| Compound | Symmetry | experiment | Functional | Intrinsic resistivity at 300 K [μΩ·cm] |
|---|---|---|---|---|
| RuRh2Ga3 | P4/mmm | - | r²SCAN | 9 |
| Pd5Ca4P5 | Cmcm, #63 | - | GGA-PBEsol | 48 |
| GaZr3N | Cmcm, #63 | - | r²SCAN | 33 |
| In5CaO8 | F-43m, #216 | - | r²SCAN | 160 |
| Pd3Te4 | Fd-3m, #227 | - | PBEsol + SOC | 46 |
| SnAl5Ba5 | P-6m2, #187 | - | r²SCAN | 82 |
| WTi3 | Cmcm, #63 | - | PBEsol + SOC | 120 |
| Sc6YS8 | Fm-3m, #225 | - | r²SCAN | 34 |
| Al5Au2Sr | Immm, #71 | - | PBEsol + SOC | 19 |
| Ti2SbP | P6_3/mmc, #194 | - | PBEsol + SOC | 31 |
| LaMg2Cu9 | P63/mmc | - | r²SCAN | 23 |
| Bi-IV | Cmce | Bi (R-3m): resistivity = 120 μΩ cm (electrical conductivity) | PBEsol + SOC | 170 |
| Ni2La2GeAs | P-6m2, #187 | - | r²SCAN | 46 |
| Rh5TiMg2B2 | P4/mbm, #127 | - | r²SCAN | 15 |
| InAu2Ho2 | P4/mbm, #127 | - | r²SCAN | 42 |
| Heusler InNi2Sc | - | - | r²SCAN | 14 |